BaSrPd2P2 (P-3m1, no. 164), arsenic replacing phosphorus, substitution level 1/8; DFT (PBEsol); substitution energy 0.17 eV
AgBi2O3F (P21/m, no. 11); DFT-LDA; hole mass (harmonic mean over directions) 1.202 m_e
Ir2RhGa6 (P-3m1, no. 164), neutral iridium vacancy, supercell size: 36 atoms, reference: pure elements; r2SCAN meta-GGA; formation energy 1.47 eV
Pb3Hf2SnO9 (P3m1, no. 156); DD-r2SCANH; calculated widest gap near the Fermi level 4.761 eV; calculated gap between filled and empty levels 4.761 eV
Au4Ag5In (C2/m), (100) surface, 7.2 Å film; WC (remark: doubtful); density of states within about 0.2 eV of the Fermi level 0.238 states/eV per atom
TaNbInC (P-6m2), W substituting for Ta, 1 in 8; r2SCAN meta-GGA; density of states within about 0.4 eV of the Fermi level 0.406 states/eV per atom
SrScCuTe3 (Cmcm, no. 63); DFT (PBEsol); lowest optical phonon at the zone centre (negative if imaginary) 38.98 cm⁻¹
Ti3AlN2 MAX phase, bismuth replacing titanium (6-fold site), substitution level 1/24; PBEsol+DMFT; largest lasting moment of a d shell in the paramagnet 0.137 μB; largest instantaneous moment of a d shell 1.536 μB
Sr2GdO4(100) surface (Pbam, no. 55), 6.1 Å thick; DFT (PBEsol); mean distance to the nearest neighbour 2.259 Å; distance between the film's outermost nuclei 5.070 Å; shortest distance between two atoms 2.120 Å
RuCo (R-3m, no. 166), silver replacing ruthenium (next to 6 Co and 6 Ru), doped with 25% silver; DFT (PBEsol); density of states within about 0.4 eV of the Fermi level 1.226 states/eV per atom; spin polarisation near the Fermi level -23.82 %; net spin moment of the cell 5.519 μB; largest spin moment on one atom 1.741 μB
Ga3BN3P(11-20) surface (P3m1, no. 156), 7.9 Å thick; HSE06 hybrid DFT; mean distance to the nearest neighbour 1.800 Å; distance between the film's outermost nuclei 6.784 Å; shortest distance between two atoms 1.399 Å
Cs2CaSe2 (C2/c, no. 15), neutral interstitial oxygen atom, supercell size: 30 atoms, reference: pure elements; MACE-MPA-0 (machine-learned potential); formation energy -1.66 eV
ScZr2P (Cmcm, no. 63), selenium replacing phosphorus, substitution level 1/6; r2SCAN meta-GGA; density of states within about 0.4 eV of the Fermi level 0.825 states/eV per atom
TiAgAl3 (R3m, no. 160), neutral aluminum self-interstitial, supercell size: 35 atoms, reference: pure elements; DFT (PBEsol); formation energy 2.51 eV
CrS2 (R3m); PET-MAD-S 1.6+D3(BJ) (machine-learned potential); volume 16.5 Å³ per atom
HgZn2SeTe2 (I-4m2, no. 119), neutral tellurium vacancy, 30 atoms per supercell; DFT-LDA; calculated widest gap near the Fermi level 0.574 eV; calculated gap between filled and empty levels 0.574 eV
Ba6PtSb2 (P31m, no. 157), indium replacing antimony, substitution level 1/6; MACE-MPA-0 (machine-learned potential); substitution energy 1.84 eV
Sr7Ag3 (P63mc); DFT-LDA; density of states within about 0.4 eV of the Fermi level 0.877 states/eV per atom
Sn3O4 (tritin tetroxide) (P21/c, no. 14); rev-vdW-DF2; hole mass (harmonic mean over directions) 2.763 m_e
BaPd2P4(100) surface (I4/mmm, no. 139), 13.6 Å thick; rVV10; density of states within about 0.2 eV of the Fermi level 0.209 states/eV per atom
Cd3S2Te (Fdd2), (010) surface, 6.4 Å film; HISS+SOC (remark: doubtful: it includes the strain energy of another functional's geometry); surface energy 0.35 J/m²
Ti5Co4Al (P4/mmm), (110) surface, 8.1 Å film; DFT (PBEsol); mean distance to the nearest neighbour 2.446 Å; distance between the film's outermost nuclei 6.476 Å; shortest distance between two atoms 2.299 Å
La2Rh3Zn (R-3m, no. 166), indium replacing zinc, substitution level 1/4; r2SCAN+SOC; density of states within about 0.4 eV of the Fermi level 0.456 states/eV per atom
IrRhZn4Si2 (P-6m2), (11-20) surface, 4.0 Å film; HSE06 hybrid DFT; work function 4.66 eV
Y2Se3 (Fddd); DFT (PBEsol); formation energy -1.91 eV per atom
Cu3AgCd2Si2Te8 (C2, no. 5); PET-OMat-S (machine-learned potential); shear modulus (Hill average) 17.70 GPa; Young's modulus (Hill average) 46.98 GPa; highest zone-centre vibration of the computed cell 342.4 cm⁻¹; energy of mixing from Cu2CdSiTe4 and Ag2CdSiTe4 in the I-42m structure 3.505 meV/atom; Poisson's ratio (Hill average) 0.327; longitudinal speed of sound in a polycrystal 3.501 km/s
Sr2Pd4Ge3Si (P-4m2, no. 115); r2SCAN meta-GGA; lattice constant a 4.364 Å; lattice constant c 10.23 Å
Nb6CN2 (P-31m, no. 162); PET-OMat-S (machine-learned potential); lowest optical phonon at the zone centre (negative if imaginary) 122.4 cm⁻¹
MgSbSe2Br (C2/m); DFT (PBEsol); calculated smallest direct gap 1.696 eV
VRh3 (Pm-3m, no. 221), silicon replacing vanadium, substitution level 1/8; HSE06 hybrid DFT; density of states within about 0.4 eV of the Fermi level 0.404 states/eV per atom
CaCrO3, film, in (001) orientation,, ~8 Å thick; HSE06 hybrid DFT (remark: not the ground state; doubtful); electron affinity 5.67 eV
Cs5AuAsP (R3m, no. 160); r2SCAN meta-GGA; formation energy -0.50 eV per atom